Q: What does ωB97M-V/C-PCM//B3LYP-D4 with no outer waters and a literature proton hydration energy give for the aqueous-phase deprotonation step [B(C₆H₅O₂)(OH)₂] → [B(C₆H₄O₂)(OH)₂]⁻ + H⁺ (ligand, in any protonation state: catecholate) (remark: the same calculation in ωB97M-V/SMD missed its lab check)?
A: The pKa (25 °C) is 2.5.

Task: estimate the ωB97M-V/SMD//B3LYP-D4 with 12 explicit outer waters result for the aqueous equilibrium [Ca(C3H3O4)(H2O)6]⁺ + H2O ⇌ [Ca(C3H2O4)(H2O)7] + H⁺ (ligand, in any protonation state: malonate) (remark: this method missed its lab check; the method's mean absolute error on like measurements is 1.6 log units).
Answer: pKa (25 °C) 3.5 and standard Gibbs free energy of reaction at 25 °C 19.7 kJ/mol

Q: What does PBE0-D3(BJ)/SMD//B3LYP-D4 with no outer waters and a literature proton hydration energy give for the aqueous-phase deprotonation step [Ru(SO₄)(H₂O)₅] → [Ru(SO₄)(OH)(H₂O)₄]⁻ + H⁺ (ligand, in any protonation state: sulfate) (remark: the same calculation in ωB97M-V/SMD missed its lab check; the method's mean absolute error on like measurements is 4.1 log units; a structure keeps a stray imaginary mode)?
A: The pKa (25 °C) is 13.9.

Task: estimate the ωB97M-V/SMD//B3LYP-D4 with 12 explicit outer waters result for the aqueous equilibrium [Ti(NH3)(H2O)5]³⁺ ⇌ [Ti(NH3)(OH)(H2O)4]²⁺ + H⁺ (remark: this method missed its lab check; the method's mean absolute error on like measurements is 1.6 log units).
Answer: pKa (25 °C) -0.8 and standard Gibbs free energy of reaction at 25 °C -4.8 kJ/mol

Task: estimate the LC-ωPBE-D3(BJ)/SMD//B3LYP-D4 with no outer waters and a literature proton hydration energy result for the aqueous equilibrium [Au(HSO4)(H2O)3]²⁺ ⇌ [Au(HSO4)(OH)(H2O)2]⁺ + H⁺ (ligand, in any protonation state: sulfate) (remark: the same calculation in ωB97M-V/SMD missed its lab check; the method's mean absolute error on like measurements is 4.1 log units).
Answer: pKa (25 °C) -15.7

Task: estimate the r²SCAN-D4/SMD//B3LYP-D4 with no outer waters and a literature proton hydration energy result for the aqueous-phase deprotonation step [Ti(C₆H₄O₂)₂(H₂O)₂] → [Ti(C₆H₄O₂)₂(OH)(H₂O)]⁻ + H⁺ (ligand, in any protonation state: catecholate) (remark: the same calculation in ωB97M-V/SMD missed its lab check; the method's mean absolute error on like measurements is 4.0 log units).
Answer: pKa (25 °C) 1.1

Q: What does r²SCAN-D4/SMD//B3LYP-D4 with 12 explicit outer waters give for the solution-phase equilibrium [VO(C₆H₇O₇)(OH)(H₂O)]⁺ ⇄ [VO(C₆H₆O₇)(OH)(H₂O)] + H⁺ (solvent: water) (ligand, in any protonation state: citrate) (remark: the same calculation in ωB97M-V/SMD missed its lab check; the method's mean absolute error on like measurements is 2.6 log units)?
A: The pKa (25 °C) is -3.0.

Task: estimate the ωB97M-V/SMD//B3LYP-D4 with no outer waters and a literature proton hydration energy result for the aqueous equilibrium [Fe(C4H4O6)(H2O)3] + H2O ⇌ [Fe(C4H4O6)(OH)(H2O)3]⁻ + H⁺ (ligand, in any protonation state: L-tartrate) (remark: this method missed its lab check; the method's mean absolute error on like measurements is 4.1 log units).
Answer: pKa (25 °C) 11.2 and standard Gibbs free energy of reaction at 25 °C 64.1 kJ/mol

Task: estimate the PBE0-D3(BJ)/SMD//B3LYP-D4 with no outer waters and a literature proton hydration energy result for the aqueous-phase deprotonation step [Ti(C₂H₄NO₂)₂(OH)₂] → [TiO(C₂H₄NO₂)₂(OH)]⁻ + H⁺ (ligand, in any protonation state: glycinate) (remark: the same calculation in ωB97M-V/SMD missed its lab check; the method's mean absolute error on like measurements is 4.1 log units).
Answer: pKa (25 °C) 9.1

Task: estimate the r²SCAN-D4/SMD//B3LYP-D4 with 12 explicit outer waters result for the reaction [Pb(NH₃)₂(H₂O)₃]²⁺ ⇌ [Pb(NH₃)₂(OH)(H₂O)₂]⁺ + H⁺ in aqueous solution (remark: the same calculation in ωB97M-V/SMD missed its lab check; the method's mean absolute error on like measurements is 2.6 log units).
Answer: pKa (25 °C) 5.5

Q: What does ωB97M-V/C-PCM//B3LYP-D4 with no outer waters and a literature proton hydration energy give for the reaction [B(C₆H₆O₇)(OH)(H₂O)](aq) ⇌ [B(C₆H₅O₇)(OH)]⁻(aq) + H₂O + H⁺(aq) (ligand, in any protonation state: citrate) (remark: the same calculation in ωB97M-V/SMD missed its lab check)?
A: The pKa (25 °C) is -7.2.

Task: estimate the LC-ωPBE-D3(BJ)/SMD//B3LYP-D4 with no outer waters and a literature proton hydration energy result for the aqueous equilibrium [Sr(C3H2O4)(H2O)7] ⇌ [Sr(C3H2O4)(OH)(H2O)5]⁻ + H2O + H⁺ (ligand, in any protonation state: malonate) (remark: the same calculation in ωB97M-V/SMD missed its lab check; the method's mean absolute error on like measurements is 4.1 log units).
Answer: pKa (25 °C) 20.2